Calculated properties

| Formula | System | Method | Remark | Result |
|---|---|---|---|---|
| low-density amorphous InGaZnO₄ (5.24 g/cm³) | O atom (bonded to 1 In and 3 Zn; 3.34 Å from the defect) at an O vacancy holding one H (charge +1; as H on metal; the missing O was bonded to 2 Ga and 1 Zn; nearest metals Ga at 1.8 Å, Ga at 1.9 Å, Zn at 2.6 Å, Zn at 3.0 Å and Zn at 3.2 Å) | r²SCAN | such values missed their lab check; a learned potential made the glass | ¹⁷O quadrupolar coupling constant C_Q -2.01 MHz; η (EFG) 0.09 |
| In-Ga-Zn oxide (amorphous, 3:1:1 metal atomic ratio) | O atom (bonded to 2 In and 1 Zn; 3.92 Å from the defect) at an O vacancy holding one H (charge -1; as H on metal; the missing O was bonded to 2 In and 1 Zn; nearest metals Ga at 1.1 Å, Zn at 1.8 Å, Zn at 2.0 Å, In at 3.3 Å and Zn at 3.4 Å) | LAK on r2SCAN geometries | such values missed their lab check; a learned potential made the glass; it may ionize in a larger cell; metals trap two of the electrons, and in HSE06 such forms are almost never as stable as charge +1 | ¹⁷O quadrupolar coupling constant C_Q 4.36 MHz |
| In-Ga-Zn oxide (amorphous, 2:3:1 metal atomic ratio) | O atom (bonded to 2 In and 2 Ga at 1.85 to 2.31 Å), defect-free, melt-quenched sample 1 | r²SCAN | such values missed their lab check; a learned potential made the glass | ¹⁷O quadrupolar coupling constant C_Q -2.40 MHz; η (EFG) 0.30 |
| In-Ga-Zn oxide (amorphous, 1:3:2 metal atomic ratio) | O atom (bonded to 1 Ga and 3 Zn; to 1 Ga and 2 Zn without the defect; 3.11 Å from the defect) at interstitial H (charge -1; as a hydroxyl; nearest metals Ga at 2.3 Å, Zn at 2.6 Å, Ga at 2.7 Å, Zn at 2.9 Å and Zn at 3.3 Å) | HSE06 on r2SCAN geometries | such values missed their lab check; a learned potential made the glass; metals trap two of the electrons, and in HSE06 such forms are almost never as stable as charge +1; the sign means little, as η is near 1 | ¹⁷O quadrupolar coupling constant C_Q 3.53 MHz |